Calculated properties

Within DFT (PBEsol), AgMnTiS4 [Imma] is found to have a cell length a of 7.052 Å, a length of lattice vector b of 7.198 Å and a unit-cell parameter c of 10.07 Å.

Within hybrid DFT (HSE06), Na2TlPO4 [I-42m] is found to have a cell length a of 5.620 Å, a unit-cell parameter c of 7.486 Å, a volumetric mass density of 4.850 g cm⁻³, a mean NN distance of 1.907 Å and a minimum distance between any two atoms of 1.549 Å.

Aluminum on the zinc site (site 1 of 2) in CdZn2Se3 [P3m1] (site fraction 1/8) was studied in DFT (r2SCAN), where its cell length a equals 4.138 Å, its unit-cell parameter c equals 10.20 Å, its ⟨d_NN⟩ (dopant site, 4-fold coordination) equals 2.459 Å and its volumetric strain based on volume per atom equals 1.933 %.

Sc2N [I41/amd] was studied in DFT (r2SCAN), where its cell length a equals 4.465 Å, its unit-cell parameter c equals 9.678 Å, its volumetric mass density equals 3.577 g cm⁻³, its mean NN distance equals 2.240 Å and its minimum distance between any two atoms equals 2.240 Å.

In8P2SnAs5 [P2] (far configuration) was studied in DFT (r2SCAN), where its cell length a equals 8.545 Å, its length of lattice vector b equals 12.44 Å, its unit-cell parameter c equals 8.603 Å and its minimum distance between the two tin atoms equals 7.539 Å.

Within HSE06+D3, Zr4SnSe10 [C2/m] is found to have a cell length a of 32.90 Å, a length of lattice vector b of 3.781 Å, a unit-cell parameter c of 6.328 Å, a volumetric mass density of 5.373 g cm⁻³, a mean NN distance of 2.664 Å and a lattice angle β of the conventional cell of 90.80 deg.

Gallium on the manganese site in Cu2MnZrS4 [Fmm2] (site fraction 1/4) was studied in DFT (PBEsol), where its cell length a equals 7.659 Å, its length of lattice vector b equals 7.679 Å, its unit-cell parameter c equals 10.57 Å, its ⟨d_NN⟩ (dopant site, 4-fold coordination) equals 2.332 Å and its volumetric strain based on volume per atom equals 0.094 %.

Sn substituting for P (site 3 of 3) in Ga8P7As [R3] (1 in 14) was studied in DFT (r2SCAN), where its cell length a equals 9.613 Å, its unit-cell parameter c equals 11.62 Å, its ⟨d_NN⟩ (dopant site, 4-fold coordination) equals 2.619 Å and its volumetric strain based on volume per atom equals 1.961 %.

A two-dimensional crystal of Ge6SnSe8 was studied in DFT (PBEsol), where its cell length a equals 9.072 Å, its length of lattice vector b equals 9.090 Å and its distance between the outermost atomic planes equals 3.004 Å.

Within DFT (PBEsol), La4O [R-3m] is found to have a cell length a of 7.202 Å and a unit-cell parameter c of 8.844 Å.

Aluminum on the zinc site in MnZnTi2O6 [R3] (site fraction 1/4) was studied in DFT (r2SCAN), where its cell length a equals 5.087 Å, its unit-cell parameter c equals 13.92 Å, its ⟨d_NN⟩ (dopant site, 6-fold coordination) equals 1.960 Å and its volumetric strain based on volume per atom equals -1.225 %.

LaScNiP2 [P63mc] was studied in DFT (r2SCAN), where its cell length a equals 4.024 Å and its unit-cell parameter c equals 13.57 Å.